Computed values

At the mBEEF level, trigonal CuZrF6 (copper(II) hexafluorozirconate) in P-3 (remark: doubtful: it includes the strain energy of another functional's geometry) shows a ΔE relative to the R-3 configuration of 92.33 meV atom⁻¹.